- gas-phase reaction cyclo[CH(CH3)CH2CH2CH2CH2] → cyclo[C(CH3)CH2CH2CH2CH] + H2: ωB97M-V//PBE0-D3(BJ) (remark: not checked against measurements) heat of reaction, ΔH, at 298 K 107.6 kJ/mol
- Y-doped wurtzite AlN with Y on 16.7% of cation sites, (0001) film, -2% biaxial strain, one Al<sub>40</sub>Y<sub>8</sub>N<sub>48</sub> SQS: DFT-LDA (remark: not checked against measurements) a-axis length 3.142 Å, c-axis lattice constant 5.118 Å
- gas-phase dissociative ionization e⁻ + InH(NMe2) → InH + NMe2⁺ + 2 e⁻: CCSD(T)//ωB97X-D3(BJ) (remark: not checked against measurements; a ground state's spin is unsure; the ion is taken intact, though it has a lower isomer) thermochemical threshold at 0 K 10.04 eV
- amorphous ternary oxide containing indium and gallium in a mole ratio of 1 to 1, H atom (neighbours Ga at 1.58 Å (which has 3 O), In at 2.11 Å (3 O); nearest O at 2.58 and 2.68 Å) at an O vacancy holding one H (charge -1; as H on metal; the missing O was bonded to 2 In and 1 Ga; nearest metals Ga at 1.7 Å, In at 2.3 Å, In at 2.4 Å, Ga at 3.1 Å and In at 3.2 Å): r2SCAN meta-GGA (remark: such values missed their lab check, which had only other elements; a learned potential made the glass; metals trap two of the electrons, and in HSE06 such forms are almost never as stable as charge +1) ²H NMR quadrupolar coupling parameter C_Q 0.077 MHz, quadrupolar asymmetry 0.15
- hafnium on the gallium site near the interface of a-HfO<sub>2</sub> on a-InGa<sub>3</sub>Zn<sub>2</sub>O<sub>8</sub>, 2.8 Å from interface 1 on the amorphous InGa<sub>3</sub>Zn<sub>2</sub>O<sub>8</sub> side: TASK (remark: one site in one model; shallow levels aren't counted; includes a wider rearrangement of the stack) thermodynamically stable charge state for all Fermi levels in the gap of amorphous InGa<sub>3</sub>Zn<sub>2</sub>O<sub>8</sub> 1 e
- bare Ru(0001) surface, reaction Hf(NEtMe)4 → Hf(NEtMe)3* + NEtMe* (Hf(NEtMe)4 = tetrakis(ethylmethylamido)hafnium) at a full inhibitor layer of butylphosphonic acid (bound by BuPO3H2 → PC4H10O3* + ½ H2; 5.7 per nm²), 1.57 nm² supercell, gas pressure 10 Pa: transition-state theory on optB88-vdW//r2SCAN+rVV10 (remark: not checked against measurements; a surface atom is drawn up, over an unknown barrier; from a constrained structure, not a true saddle; the final products' energy is unknown; the reference layer relaxed to a lower form; the top may be a constrained point on the way into the layer; with estimated vibrations) log10 of the net rate per site in s⁻¹ at 150 °C, ignoring competing reactions -76.4, log10 of the net rate per site in s⁻¹ at 250 °C, ignoring competing reactions -63.2, log10 of the net rate per site in s⁻¹ at 350 °C, ignoring competing reactions -54.1
- Ce-doped polar orthorhombic Hf<sub>0.5</sub>Zr<sub>0.5</sub>O<sub>2</sub> (Pca2₁) with Ce on 6.25% of cation sites, (001) film, -3% biaxial strain, one Hf<sub>15</sub>Zr<sub>15</sub>Ce<sub>2</sub>O<sub>64</sub> SQS: HSE06 on r2SCAN+rVV10 geometries (remark: not checked against measurements) calculated E<sub>gap</sub> (counting any defect levels) 4.18 eV
- α-quartz silica, Pt dopant on a Si site (Pt<sub>Si</sub>), charge +1, spin 1/2, about C2 symmetry, nucleus: Si with 4 O at 1.60 to 1.62 Å, 5.63 Å from the atom with the most spin, mean of 2 alike: HSE06 hybrid DFT (remark: the ground state is unsure; the isotropic part lacks core polarization) weakest principal silicon-29 hyperfine coupling 0.33 MHz, intermediate-magnitude principal value of the ²⁹Si hyperfine tensor 0.73 MHz, largest-magnitude principal value of the ²⁹Si hyperfine tensor 0.83 MHz
- bare rutile TiO2(110), ordered monolayer of the phosphonic acid C12H27O3P (R-PO(OH)2 → RPO3H* + H*, R = dodecyl, H* on a surface anion): r2SCAN+rVV10 on rev-vdW-DF2 geometries (remark: not checked against measurements; sensitive to the slab's thickness; a small difference, which magnifies errors; at one density or more, protons moved, so the layer isn't quite the equation's product) differential reaction energy per molecule from 2.61 to 3.49 molecules/nm² (negative = favorable) -2.9 eV
- hydroxylated wz-ZnO(0001) with 5.6 bridging OH per nm², reaction O-H* + SnBr4 → O-SnBr3* + HBr (first ligand exchange), 1.08 nm² simulation cell: r2SCAN+rVV10 (remark: this method missed its lab check on barriers; a higher saddle may lie on the way; the polar slab has an unscreened field; the saddle covers only a later part of the step; the saddle may be that of another motion) activation barrier relative to the adsorbed state 2.29 eV, energy of the transition state above the separated reactants -0.69 eV, ΔE‡_rev (adsorbed products) 0.02 eV, maximum uphill energy along the full pathway through desorption, from any state to any later one 2.74 eV
- polar orthorhombic Hf<sub>0.5</sub>Zr<sub>0.5</sub>O<sub>2</sub> (space group 29) with cation-site Sc at 6.25% and compensating O vacancies on 1.56% of the O sublattice, (001) thin film, in-plane biaxial strain +1%, one Hf<sub>15</sub>Zr<sub>15</sub>Sc<sub>2</sub>O<sub>63</sub> quasirandom supercell, homogeneous ferroelectric switching with the path passing through the tetragonal polymorph: HSE06 on r2SCAN+rVV10 geometries calculated E<sub>gap</sub> (at the transition state) 5.48 eV
- amorphous oxide with a metal composition of In:Ga:Zn = 1:3:6, O atom (bonded to 2 Ga and 1 Zn; 2.97 Å from the defect) at an O vacancy (charge 0; the missing O was bonded to 1 Ga and 3 Zn; nearest metals Zn at 2.1 Å, Zn at 2.1 Å, Zn at 2.5 Å, Ga at 2.6 Å and Ga at 3.1 Å): r2SCAN meta-GGA (remark: not checked against measurements; a learned potential made the glass; with the core hole its sign may differ) O 1s XPS binding energy shift (initial-state approximation) referenced to the mean of all O sites in the defect-free film -0.58 eV, defect-induced initial-state shift in the O 1s binding energy of the same atom -0.50 eV
- gas-phase dissociative ionization e⁻ + RhCp2 → RhCp + Cp⁺ + 2 e⁻: ωB97M-V//ωB97X-D3(BJ) (remark: not checked against measurements) thermochemical threshold at 0 K 12.00 eV
- zinc-blende GaP in F-43m, Ti on Ga's site, in its lowest form at each charge: DD-r2SCAN (remark: not checked against measurements) V<sub>rel</sub> (q = +1, E<sub>F</sub> = VBM) 5.8 Å^3, relaxation volume in charge state +1 with the Fermi level at the conduction band minimum 3.0 Å^3, strain derivative of the defect formation energy, dE_f/dε, for biaxial tension in the (001) plane, q = +1, E<sub>F</sub> at the VBM -38 meV/%, dE_f/dε (uniaxial stress ∥ [110], tensile ε > 0, q = +1, E<sub>F</sub> = E<sub>VBM</sub>) -19 meV/%
- tetragonal HfO<sub>2</sub>:Ba,Mo (P42/nmc, 6.25% Ba and 6.25% Mo relative to all cations), zero external stress, random alloy modelled by one Hf<sub>28</sub>Ba<sub>2</sub>Mo<sub>2</sub>O<sub>64</sub> SQS: r2SCAN+rVV10 (remark: not checked against measurements; the tetragonal cell is distorted, and is tetragonal only on average) calculated E<sub>gap</sub> (counting any defect levels) 2.40 eV
- monoclinic (P21/c) ZrO2 with La on 6.25% of the cation sites and compensating vacancies on 1.56% of the O sites, clamped to the polar phase's (001) plane at -2% biaxial strain, in its own lowest orientation, one quasi-random Zr30La2O63 cell: DFT-LDA (remark: not checked against measurements) calculated E<sub>gap</sub> (counting any defect levels) 3.49 eV